DFT results

Formula & Symmetry & Method & Remark & Photon energy at which the direct absorption coefficient reaches 1 μm⁻¹ [eV] & Calculated absorption onset relative to the band gap [eV] & Photon energy at which the direct absorption coefficient reaches 10 μm⁻¹ [eV] & α$_{direct}$ at λ = 589 nm [per μm] & Photovoltaic efficiency limit of a 0.5 μm film from direct optical transitions [%] \\
\hline
BaMn$_{2}$P$_{4}$O$_{14}$ & #2 & r2SCAN+U shifted to the HSE06 gap & - & 3.34 & 0.21 & 4.16 & 0.00 & 1.8 \\
Sr2AgF6 & Cmce & r2SCAN shifted to the HSE06 gap & - & 4.46 & 1.31 & 5.14 & 0.00 & 0.0 \\
C$_{12}$H$_{12}$CoN$_{10}$O$_{2}$ & #41 & r2SCAN+rVV10 shifted to the HSE06 gap & - & 3.93 & 0.06 & 4.76 & 0.00 & 0.1 \\
MnK$_{4}$F$_{6}$ & #167 & r2SCAN+U shifted to the HSE06 gap & - & 7.07 & 2.13 & 8.60 & 0.00 & 0.0 \\
Al$_{2}$K$_{2}$H$_{2}$O$_{3}$ & #12 & r2SCAN shifted to the HSE06 gap & - & 6.62 & 0.41 & 7.01 & 0.00 & 0.0 \\
C17H17BrClNO3 & P-1 & r2SCAN+rVV10 shifted to the HSE06 gap & - & 3.94 & 0.21 & 4.51 & 0.00 & 0.1 \\
Rb$_{6}$IBr$_{5}$ & #12 & r2SCAN+rVV10 shifted to the HSE06 gap & - & 5.24 & 0.04 & 6.22 & 0.00 & 0.0 \\
RbMnS$_{2}$O$_{8}$ & #12 & r2SCAN+U shifted to the HSE06 gap & - & 3.09 & 0.03 & 3.75 & 0.00 & 2.8 \\
Pb$_{5}$Bi$_{17}$O$_{43}$P$_{5}$ & #8 & r2SCAN shifted to the HSE06 gap & - & 4.12 & 0.43 & 4.44 & 0.00 & 0.0 \\
ordered Cs$_{0.4}$Rb$_{0.6}$H & #12 & r2SCAN+rVV10 shifted to the HSE06 gap & - & 3.68 & 0.03 & 4.21 & 0.00 & 0.6 \\
NdPS4 & I41/acd & r2SCAN shifted to the HSE06 gap & 4f levels left out & 3.34 & 0.03 & 4.07 & 0.00 & 1.9 \\
SrCu$_{2}$Se$_{2}$O$_{6}$Cl$_{2}$ & #4 & r2SCAN shifted to the HSE06 gap & - & 3.64 & 0.06 & 3.87 & 0.00 & 0.7 \\